First-principles data

| compound | system | functional | remark | peak absorption cross section at the oxygen K edge (1st peak out of 3) [Mb] | O K-edge XAS intensity at the top of peak 2 of 3 (as a cross section) [Mb] | σ_abs at the 3rd of 3 O K-edge peaks [Mb] |
|---|---|---|---|---|---|---|
| low-density amorphous InGaZnO₄ (5.24 g/cm³) | O atom (neighbours In at 2.06 Å (which has 5 O), In at 2.06 Å (6 O), In at 2.14 Å (5 O), In at 2.64 Å (6 O)), defect-free, melt-quenched sample 3, broadened by 1 eV, energy scale aligned to the experimental peak of ZnO | LAK with a full core hole on r2SCAN geometries | not checked against measurements; a learned potential made the glass | 1.05 | 0.69 | 0.39 |